Calculated properties

[HSE] monoclinic ZrO2, calcium dopant on a zirconium site neighboring a carbon dopant on an oxygen site, charge -1, spin 1/2, on the O site with 3 Zr at a mean 2.09 Å, about C1 symmetry, nucleus: O with 4 Zr at 2.12 to 2.27 Å, 2.7 Å from the atom with the most spin: p-orbital spin population in the atom's PAW sphere = 0.008 electrons
[harmonic transition-state theory on rev-vdW-DF2] the reaction CH3N(CH3)CH2CHNCH3* → CH3N(CH3)CH2CHNCH2* + H* on Al-terminated NiAl(100) (remark: this method missed its lab check on barriers): log10 k_f(200 °C) in s⁻¹ = 7.1, log10 k_f(300 °C) in s⁻¹ = 8.2, log10 k_f(400 °C) in s⁻¹ = 8.9, log₁₀(k_−1/s⁻¹), reverse step, per site with θ = 1 for each reacting adsorbate, T = 300 °C = 6.5, log₁₀ of the surface reaction probability per collision from the gas phase at 300 °C = 0.0
[r²SCAN] a-In–Ga–Zn–O with cation ratio In:Ga:Zn = 4:1:1, Zn atom (neighbours O at 1.94, 1.94, 2.00 and 2.11 Å; nearest metal In at 2.97 Å), defect-free, quenched sample 6 (remark: not checked against measurements; a learned potential made the glass): initial-state Zn 1s binding energy relative to the average for zinc in the defect-free film = 0.22 eV
[PBEsol on r2SCAN+rVV10 geometries] wurtzite Al0.67Sc0.33N(0001) thin-film capacitor with its top and bottom Pt(111) electrodes shorted together, 8 cation planes thick, ordered alloy with zigzag chains of the rarer cation, fcc Pt strained to fit the film, abrupt single-domain model, with Mo in place of the metal of the electrode's first plane at its top interface, polarized toward the top interface (remark: not checked against measurements; an electrode reconstructed): top-interface electron Schottky barrier shift with respect to the unmodified interface = -0.67 eV
[PBEsol ΔSCF on r2SCAN+rVV10 geometries] fluorinated (001)-oriented m-HfO2 slab with 7.6 bridge-bonded F atoms per nm², surface Hf atom (bonded to 4 O and 2 F, and to O of the adsorbate; 1.1 Å below the adsorbate-free surface's top heavy atom) beside adsorbed atomic O, coverage 0.95 per nm² (remark: its lab check passed, but had no case like this; one of several forms of this termination; the surface is metastable, as it has a lower form; its calibration, in a metal, may not carry over; less sure for a transition metal in a compound): Hf 4f7/2 binding energy (referenced to the vacuum level of the adsorbate-free surface, calibrated to one measured line) = 22.62 eV
[BEEF-vdW on rev-vdW-DF2 geometries] OH-terminated 4H-SiC(0001), one OH per outermost Si atom, ordered monolayer of the aminosilane C15H35NOSi (O-H* + R-SiMe2(NMe2) → O-SiMe2R* + HNMe2, R = 11-hydroxyundecyl), 3.05 molecules per nm², 1 per cell (remark: this kind of calculation missed its lab check; on the hexagonally stacked one of this polytype's two terraces; such changes were mostly too negative; the uncoated slab has two close forms, which differ in work function): ΔΦ (vacuum level shift, no band bending) = -0.29 eV
[r2SCAN + T-matrix and Boltzmann transport] corundum-type Ga2O3, carbon dopant on an oxygen site, charge -1, 1 unpaired electron, no free-carrier scattering, 1e20 defects/cm³ (remark: this method missed its lab check on dopants that give free carriers; leaves out scattering by the defect's spin or reorientation; the change in the bonds probably reaches beyond the atoms calculated): average defect scattering rate of 1.5 THz phonons from mass contrast alone = 0.00068 ns⁻¹, average defect scattering rate of 2 THz phonons from mass contrast alone = 0.0021 ns⁻¹, average defect scattering rate of 3 THz phonons from mass contrast alone = 0.0091 ns⁻¹, average defect scattering rate of 4 THz phonons from mass contrast alone = 0.024 ns⁻¹, average defect scattering rate of 6 THz phonons from mass contrast alone = 0.020 ns⁻¹, average defect scattering rate of 8 THz phonons from mass contrast alone = 0.26 ns⁻¹
[ωB97X-D3(BJ)] product complex of the gas-phase abstraction Ir(MeCp)(chd) + F → Ir(cyclo[C(CH2)CHCHCHCH])(chd) + HF, doublet; chd: 1,3-cyclohexadiene: length of the C–H bond that is cleaved in the reaction = 2.90 Å, MBO(C–H) for the bond broken during the reaction = 0.00, F–H distance (bond formed in the reaction) = 0.95 Å, Mayer bond order of the F–H bond formed in the reaction = 0.91